DFT results

Q: What does PBEsol give for random substitution of rhodium by molybdenum in rhodium (Rh) [Fm3̄m, #225] (defect-to-lattice-site ratio 2.9:100)?
A: The density of states at the Fermi level is 1.2 states/(eV atom).